First-principles data

With r2SCANh, we obtain for barium hafnium titanium oxide (Ba<sub>4</sub>HfTi<sub>3</sub>O<sub>12</sub>) (Cm) a theoretical band gap including spin-orbit coupling of 3.80 eV, a theoretical density of 6.60 g cm⁻³ and an energy relative to competing phases of 2 meV/atom.

Calculations on cubic AgCl6IrRb2 (Fm-3m) (gap: HSE06, wavelength: 589, thickness: 500) with HSE06, changed by as much as spin-orbit coupling changes PBE's yield a theoretical band gap including spin-orbit coupling of 2.10 eV.